Computed values

Task: estimate the r2SCAN+rVV10 result for C12H8Br2MnN4 (Pnnm).
Answer: mh* (∥ c) 1.2 m_e and hole effective mass along [100] 9.4 m_e

Task: estimate the DFT (r2SCAN) result for monoclinic CsRaSiO4H (#4).
Answer: effective mass of holes at 19° to the c-axis 2.8 m_e, hole effective mass at 19° from the normal to the bc plane 6.0 m_e and m*h,b 12 m_e